First-principles data

At the PBEsol on HSE06 geometries level, a complex of a substitutional S impurity at the N site and a N monovacancy in wurtzite AlN (P63mc, no. 186) (charge -1, spin 1/2, about C1 symmetry, nucleus: Al with 3 N at 1.94 to 1.97 Å, with the most spin) (remark: the isotropic part lacks core polarization) shows an isotropic component of the aluminum-27 hyperfine interaction of 339 MHz and a ²⁷Al dipolar hyperfine coupling b (A∥ = a_iso + 2b) of 16.2 MHz.

At the HSE level, N on O's site next to interstitial H in theta-Al2O3 (C2/m) (charge +1, spin 1/2, on the O site with 3 Al at a mean 1.79 Å, about C1 symmetry, nucleus: Al with 3 O at 1.72 to 1.85 Å and 1 N at 1.82 Å, 1.82 Å from the atom with the most spin) (remark: this charge is never the stable one; the isotropic part lacks core polarization) shows an isotropic component of the aluminum-27 hyperfine interaction of -37.8 MHz and a ²⁷Al dipolar hyperfine coupling b (A∥ = a_iso + 2b) of -0.95 MHz.